Computed values

PBEsol ΔSCF on r2SCAN+rVV10 geometries run on hydroxylated (-111) surface of monoclinic HfO2 with 2.3 terminal and 2.3 bridging OH groups per nm², surface Hf atom (bonded to 6 O, and to Cl of the adsorbate; 1.8 Å below the adsorbate-free surface's top heavy atom; one of 2 alike) beside intact adsorbed SiMeCl3, coverage 0.76 per nm² (remark: its lab check passed, but had no case like this; its calibration, in a metal, may not carry over; at best metastable, as a reacted form is lower; less sure for a transition metal in a compound) finished: Hf 4f7/2 binding energy (referenced to the vacuum level of the adsorbate-free surface, calibrated to one measured line) = 21.02 eV